Computed values

We ran r2SCAN+rVV10 on the monoclinic polymorph of Hf0.5Zr0.5O2 (space group P21/c) (epitaxially strained to the (111) plane of the polar phase at -1% biaxial strain, in its own lowest-energy orientation, single Hf16Zr16O64 SQS) (remark: the monoclinic phase is strongly distorted) and found that its mean Bader charge on Hf atoms is 2.73 e, its mean Bader charge on Zr atoms is 2.69 e and its mean Bader charge on O atoms is -1.35 e. We ran r2SCAN+rVV10 on Pca2₁ HfO2 (in-plane lattice fixed to the polar phase's (111) plane at -3% biaxial strain, most stable orientation of this phase) and found that its mean Bader charge on Hf atoms is 2.72 e and its mean Bader charge on O atoms is -1.36 e.